* Al2Ba3GeSi in Imm2: r2SCAN elastic constant (C11) 91.5 GPa, elastic constant (C12) 14.2 GPa, elastic constant (C13) 18.1 GPa, elastic constant (C22) 67.3 GPa, elastic constant (C23) 23.6 GPa, elastic constant (C33) 61.9 GPa
* Ti4GaN2 in Cmcm: r2SCAN interband ε2 (3 eV) 14, interband ε2 (5 eV) 8.6
* SrCaPdGa in Amm2: r2SCAN states at the Fermi level per eV per atom of its element (Sr 4d) 0.51, states at the Fermi level per eV per atom of its element (Ca 3d) 0.39, states at the Fermi level per eV per atom of its element (Pd 4d) 0.18, states at the Fermi level per eV per atom of its element (Ga 4s) 0.041, states at the Fermi level per eV per atom of its element (Ga 4p) 0.74
* GeMoO8Y2 in I-4: r2SCAN + SOC valence spin splitting 10 meV, conduction spin splitting 0.00 meV
* NbOSc2Zr in P4/mmm: r2SCAN shear modulus 66.6 GPa, Young's modulus 170 GPa, Poisson ratio 0.27, density 5.52 g/cm³, hydrostatic bulk modulus 125 GPa, universal anisotropy index 0.41
* Ti5Co4Au in P4/mmm: r2SCAN states at the Fermi level per eV per atom of its element (Ti 3d) 0.89, states at the Fermi level per eV per atom of its element (Co 3d) 0.22, states at the Fermi level per eV per atom of its element (Au 5d) 0.12
* Ca2GeNi4Sb3 in P-4m2: r2SCAN field gradient Vzz (Ca) 0.61 ×10²¹ V/m², field gradient's asymmetry (Ca) 0.46, quadrupole coupling size (Ca) 0.607 MHz, highest NQR line (Ca) 0.127 MHz, field gradient Vzz (Ge) -9.92 ×10²¹ V/m², field gradient's asymmetry (Ge) 0.00
* Ba2ZnBi2 in Ibam: r2SCAN+rVV10 electron mass (along b) 0.44 m_e, electron mass (along c) 1.1 m_e, electron mass (along a) 1.5 m_e